DFT results

DD-PBE0 on HSE06 geometries gives Ga on Si's site in 4H-SiC [P63mc] (4H polytype, charge 0, spin 1/2, on the hexagonal site of Si, about C1 symmetry, nucleus: Ga with 4 C at 1.98 to 2.06 Å, part of the defect, 2.06 Å from the atom with the most spin) (remark: the isotropic part lacks core polarization) a Fermi contact term for ⁶⁹Ga of -92.0 MHz and an anisotropic part (A∥ − a_iso)/2 of the ⁶⁹Ga hyperfine interaction of 20.5 MHz.